Calculated properties

| crystal | symmetry | functional | volume per atom [Å³ per atom] |
|---|---|---|---|
| Cs2CaMgCl6 | P4/mmm | r²SCAN+rVV10 | 28.3 |